Formula & System & Theory & Remark & Solution energy with respect to elemental bulk Pd [eV] \\
\hline
Pd_i in amorphous TiSi & inserted into the largest voids, then relaxed, average over sites & DFT-r2SCAN & not checked against measurements; a learned potential made the glass & -0.72 \\